Formula; Symmetry; Functional; K0 [GPa]
Ge2SnN4; R3m; DFT-PBEsol; 205